DFT results

- YSc2Ru (space group Cmcm, no. 63): DFT (r2SCAN) Fermi-level DOS projected onto Y 4d orbitals (per eV per Y atom) 0.92, Fermi-level DOS projected onto Sc 3d orbitals (per eV per Sc atom) 0.93, Fermi-level DOS projected onto Ru 4d orbitals (per eV per Ru atom) 0.24
- K6O2IBr (space group P4/mmm, no. 123): r²SCAN with spin–orbit coupling VB spin splitting 0.00 meV, coefficient α of the SOC-induced valence-band spin splitting 0.00 eV Å, spin-orbit-induced spin splitting in the conduction band 0.00 meV, conduction band spin splitting parameter αc 0.00 eV Å
- BaMg2F8 (space group C2/m, no. 12): r²SCAN with spin–orbit coupling VB spin splitting 0.00 meV, coefficient α of the SOC-induced valence-band spin splitting 0.00 eV Å, spin-orbit-induced spin splitting in the conduction band 0.00 meV, conduction band spin splitting parameter αc 0.00 eV Å
- Ba2Cu5Si4 (space group C2/m, no. 12): DFT (r2SCAN) cell volume per atom 19.6 Å^3/atom
- Ca3WO6 (space group C2/m): DFT (r2SCAN) ΔEf -3.02 eV/atom [expt.: Ca3WO6 (P21/c): formation enthalpy = -2933 kJ/mol (298 K)]
- Hf3C2S (space group P6_3/mmc, no. 194): DFT (r2SCAN) resistivity–mean free path product along the worst axis 43.4 ×10⁻¹⁶ Ω m²
- RbTl2TaI8 (space group P2/m): r²SCAN+rVV10 cell volume per atom 42.4 Å^3/atom
- ZrAgZn (space group P6_3/mmc, no. 194): DFT (r2SCAN) Vzz(Zn) 5.25 ×10²¹ V/m², EFG asymmetry parameter η at the Zn site 0.00, modulus of the zinc nuclear quadrupole coupling e²Qq/h 15.5 MHz, Zn NQR frequency ν_NQR (highest line) 4.65 MHz
- AgIn17Ga11 (space group Cm, no. 8): DFT (r2SCAN) ΔEf 0.05 eV/atom
- CPONCl2 (space group P21/c): r²SCAN+rVV10 C 2p orbital occupancy per atom 1.8, occupied C 2p band center relative to the valence band maximum -6.11 eV, P 3p orbital occupancy per atom 2.1, occupied P 3p band center relative to the valence band maximum -4.14 eV, O 2p orbital occupancy per atom 4.5, occupied O 2p band center relative to the valence band maximum -5.28 eV
- MgWF6 (space group R-3): r²SCAN+U W 5d orbital occupancy per atom 3.3, occupied W 5d band center relative to the valence band maximum -3.95 eV, F 2p orbital occupancy per atom 5.7, occupied F 2p band center relative to the valence band maximum -5.10 eV
- La6PdAg5 (space group Cmmm): DFT (r2SCAN) reflectance (λ = 450 nm) 47 %, reflectance (λ = 550 nm) 51 %, reflectance (λ = 633 nm) 47 %, reflectance (λ = 650 nm) 50 %